Computed values

first transition state in the aqueous cleavage of the B-O bond of [B(OH)2F-OSiH3]⁻ (a cluster model of borosilicate glass) by OH⁻, 3 further explicit waters, etchant at 1 mol/L, dissociative path; at this point: B-O breaks by B3LYP-D4/C-PCM (remark: continuum solvation is poor at so high a charge) => B-O distance (bond to the leaving group) 2.059 Å, magnitude of the imaginary frequency 236 cm-1